First-principles data

CuAuF6 (space group P21/c) by r2SCAN+U -> formation energy -1.4 eV per atom
BaYFe4O7 (space group C2, monoclinic) by r2SCAN+U -> field gradient Vzz (Ba) -9.84 ×10²¹ V/m², field gradient's asymmetry (Ba) 0.77, quadrupole coupling size (Ba) 56.2 MHz, highest NQR line (Ba) 30.8 MHz, field gradient Vzz (Y) 2.47 ×10²¹ V/m², field gradient's asymmetry (Y) 0.10
In2SnSe4 (space group C2/m) by r2SCAN+rVV10 -> nearest neighbours (In–Se) 2.70 Å, nearest neighbours (Sn–Se) 2.97 Å
CaCuSn2 (space group Cmcm, orthorhombic) by r²SCAN -> resistivity times mean free path along worst axis 22.1 ×10⁻¹⁶ Ω m²
BaNiNp2S4 (space group Cmcm) by HSE -> calculated band gap 0.0 eV
RaTa2O6 (space group Pbam, orthorhombic) by r2SCAN + SOC -> valence spin splitting 0.00 meV, valence spin splitting coefficient α 0.00 eV Å, conduction spin splitting 0.00 meV, conduction spin splitting coefficient α 0.00 eV Å
CaLaCoFeO6 (space group Pc, monoclinic) by r2SCAN+U -> gap slope with pressure 14.0 meV/GPa, calculated gap slope with log volume -2.48 eV, log moment slope with log volume 0.39, hydrostatic bulk modulus 178 GPa
YPdZn (space group C2/m, monoclinic) by r²SCAN -> volume 20 Å³ per atom